Computed values

## Ba2Zr3O8 in C2/m, No. 12
rigid-ion Morse (force field) results
VRH shear modulus G: 33.51 GPa
modulus of elasticity (Hill average): 89.73 GPa
Poisson's ratio from the Hill-averaged bulk and shear moduli: 0.339
polycrystalline longitudinal sound velocity: 5.216 km s⁻¹
transverse elastic wave velocity in the polycrystal: 2.576 km s⁻¹
Debye temperature from elastic wave velocities: 334.1 K

## Te2As2S in R-3m, No. 166
PET-OMat-S+D3(BJ) (machine-learned potential) results
VRH shear modulus G: 24.58 GPa
modulus of elasticity (Hill average): 62.71 GPa
elastic constant C11: 115.5 GPa
elastic constant C12: 28.45 GPa
elastic constant C13: 22.33 GPa
elastic constant C33: 61.74 GPa

## spinel Sc2ZnO4
DFT (PBEsol) results
VRH shear modulus G: 76.96 GPa
modulus of elasticity (Hill average): 199.3 GPa
elastic constant C11: 241.6 GPa
elastic constant C12: 122.0 GPa

## Cs4Mg2SnSi in Amm2, No. 38
PET-OMat-S (machine-learned potential) results
VRH shear modulus G: 4.38 GPa
modulus of elasticity (Hill average): 11.55 GPa
largest normal-mode wavenumber at the simulation cell's Brillouin-zone center: 332.1 1/cm
energy of mixing ΔE_mix (reference states: Cs2MgSi and Cs2MgSn, both in space group Cmcm): 2.125 meV per atom
Poisson's ratio from the Hill-averaged bulk and shear moduli: 0.318
polycrystalline longitudinal sound velocity: 2.233 km s⁻¹